DFT results

With DFT (PBEsol), we obtain for orthorhombic ordered Sc0.5In0.5N (#59) an electron effective mass m* of 0.78 m_e.

With DFT (PBEsol), we obtain for tetragonal strontium indium aluminum selenide (SrInAlSe4) (#125) an electron effective mass m* of 0.25 m_e.

With DFT (PBEsol), we obtain for cubic cesium potassium rhodium chloride (Cs2KRhCl6) (#225) an electron effective mass m* of 0.84 m_e.

With DFT (r2SCAN), we obtain for Ba2Sc2O5 (C2/m) an electron effective mass m* of 0.95 m_e.

Calculations on triclinic GaO5SSbZn2 (#1) with DFT (PBEsol) yield an electron effective mass m* of 0.16 m_e.

Calculations on PbHgS2 (Pmc21) with MVS yield an electron effective mass m* of 0.47 m_e.

Calculations on trigonal barium zirconium tungsten oxide (BaZrWO6) (#149) with MS1 yield an electron effective mass m* of 2.39 m_e.

Calculations on monoclinic ordered In0.25Ga0.75P0.75Sb0.25 (#6) with DFT (r2SCAN) (remark: doubtful: the gap is so narrow that the bands may be inverted) yield an electron effective mass m* of 0.08 m_e.

Calculations on Mg2CdZnSe2S2 (Amm2) with DFT (r2SCAN) yield an electron effective mass m* of 0.20 m_e.

With rVV10, we obtain for LaIn2SbTe6 (Pm) an electron effective mass m* of 0.22 m_e.

With DFT (r2SCAN), we obtain for CdBe3STe3 (R3m) an electron effective mass m* of 0.29 m_e.

With AM05, we obtain for trigonal rubidium lithium scandium arsenide (RbLi2ScAs2) (#164) an electron effective mass m* of 0.59 m_e.

With DFT (r2SCAN), we obtain for AlNbO4 (P2/c) an electron effective mass m* of 1.45 m_e.

Calculations on rhombohedral Cl6Cu2Si (#146) with HSE06+D3(BJ) yield an electron effective mass m* of 0.57 m_e.

With DFT (LDA), we obtain for Al4AsSb3 (Pmm2) an electron effective mass m* of 0.20 m_e.

Calculations on Mg2SnGeO6 (R3) with DFT (PBEsol) yield an electron effective mass m* of 0.31 m_e.

Calculations on monoclinic GaISe (#11) with DFT (LDA) yield an electron effective mass m* of 0.37 m_e.

With DFT (LDA), we obtain for Ba4PCl5 (Immm) an electron effective mass m* of 0.50 m_e.

With DFT (r2SCAN), we obtain for beta-As2Co2O7 (#12) (remark: doubtful) an electron effective mass m* of 6.42 m_e.

Calculations on monoclinic Hg2Mg4S3Se2Te (#5) with DFT (PBEsol) yield an electron effective mass m* of 0.15 m_e.

Calculations on monoclinic Br2CdClNa (#11) with r2SCAN+D3(BJ)-ATM yield an electron effective mass m* of 0.38 m_e.

With hybrid DFT (HSE06), we obtain for hexagonal potassium iridium telluride (KIrTe2) (#194) an electron effective mass m* of 0.27 m_e.

Calculations on tetragonal AsCuO4 (#82) with DFT (PBEsol) yield an electron effective mass m* of 2.86 m_e.

With GLLB-SC, we obtain for Ba2ReH7 (Cm) an electron effective mass m* of 0.91 m_e.

With LAK, we obtain for rhombohedral Al4BP5 (#160) an electron effective mass m* of 0.23 m_e.

Calculations on Sr2SnS3Se (Ama2) with DFT (r2SCAN) yield an electron effective mass m* of 0.44 m_e.

Calculations on Sc2O2Se (P-3m1) with WC yield an electron effective mass m* of 0.72 m_e.

With DFT (r2SCAN), we obtain for trigonal rubidium lithium iridium bromide (Rb2LiIrBr6) (#164) an electron effective mass m* of 1.01 m_e.

With TASK, we obtain for SrAl2P2 (P63/mmc) an electron effective mass m* of 0.41 m_e.

With PBEsol+U, we obtain for LiAg3TiSe3S (R3m) an electron effective mass m* of 0.94 m_e.

Calculations on rhombohedral intermetallic Cs4BeBi2 (#166) with DFT (r2SCAN) yield an electron effective mass m* of 0.27 m_e.

With DFT (r2SCAN), we obtain for cubic intermetallic MgNbOsGa (#216) an electron effective mass m* of 0.36 m_e.